## C17H22O5S in No. 1
r2SCAN+rVV10 results
average electron effective mass: 42.00 m₀